HSE06 gives Cs2HfBr2Cl3I (Fmm2) a hole mass (harmonic mean over directions) of 0.927 m_e and an energy of mixing from Cs2HfBr5I and Cs2HfCl5I in the I4mm structure of 1.067 meV/atom.
AM05 predicts that Ir4N5P3 (P1) (remark: doubtful) has a hole mass (harmonic mean over directions) of 0.426 m_e.
r2SCAN+D3(BJ) gives a sheet of CaSn2S5 (Pmmn) (2 layers) a hole mass (harmonic mean over directions) of 0.708 m_e.
Experimentally, ZnS (phase not stated) has a hole mass of 0.58 m_e. r2SCAN gives zinc sulfide (Cm) a hole mass (harmonic mean over directions) of 0.432 m_e.
rVV10 predicts that a sheet of rhombohedral indium monoselenide (3 layers) has a hole mass (harmonic mean over directions) of 1.301 m_e.
EV93 predicts that Br6Li2RbSb (R-3) (remark: doubtful) has a hole mass (harmonic mean over directions) of 3.153 m_e.
HISS predicts that a sheet of CoTeMoO6 (P21212) (2 layers) (remark: not the ground state) has a hole mass (harmonic mean over directions) of 4.403 m_e and a largest spin moment on one atom of 2.725 μB.
r2SCAN+D3(BJ) predicts that a sheet of O6Pt2Sn (C2/m) (2 layers) has a hole mass (harmonic mean over directions) of 2.119 m_e.